Simulation summary

r2SCAN+U gives NaNi$_{3}$O$_{5}$ in P2$_{1}$/m a mass density of 5.40 g/cm³ and a DOS at E$_{F}$ of 0.049 per eV per atom. hybrid DFT (HSE06) gives CaAl$_{2}$C$_{2}$ in P-3m1 an E$_{f}$ of -0.28 eV/atom. DFT (r2SCAN) gives CdI2-type VCl$_{2}$ a volume per atom of 22.4 Å3/atom. DFT (r2SCAN) predicts that BeB2 in P63mc has a mass density of 2.60 g/cm³, a decomposition energy (negative if stable) of 252 meV/atom, an energy of cohesion of 5.25 eV/atom and a DOS at E$_{F}$ of 0.03 per eV per atom. Experiment gives BeB2 (phase not stated) a density of 2.42 g/cm³ (theoretical density). DFT (r2SCAN) predicts that LiPbF$_{3}$ in P6$_{3}$ has a mass density of 7.07 g/cm³, a decomposition energy (negative if stable) of 33 meV/atom and an energy of cohesion of 4.18 eV/atom. DFT (r2SCAN) gives Sc$_{2}$Pt$_{2}$In in C2/c a mass density of 10.23 g/cm³, a decomposition energy (negative if stable) of 102 meV/atom, an energy of cohesion of 5.40 eV/atom and a DOS at E$_{F}$ of 0.60 per eV per atom. r2SCAN+rVV10 gives CrReO$_{5}$ in C2/c a mass density of 5.51 g/cm³, a decomposition energy (negative if stable) of 185 meV/atom, an energy of cohesion of 5.51 eV/atom and a DOS at E$_{F}$ of 0.22 per eV per atom. DFT-PBE predicts that Sr$_{4}$MnO$_{5}$ in Pmmm has a mass density of 5.05 g/cm³, a decomposition energy (negative if stable) of 9 meV/atom, an energy of cohesion of 5.08 eV/atom and a DOS at E$_{F}$ of 0.10 per eV per atom.